DFT results

[PBE] tetragonal HfSnS4 in I-4, No. 82 (remark: doubtful: it relaxed to a cell whose proportions differ from the given one's by over 8%): formation energy = -0.78 eV per atom
[LDA] tetragonal PdS in P42/mmc, No. 131: formation energy = -0.48 eV per atom [expt.: PdS (P42/m): formation enthalpy = -75 kJ/mol]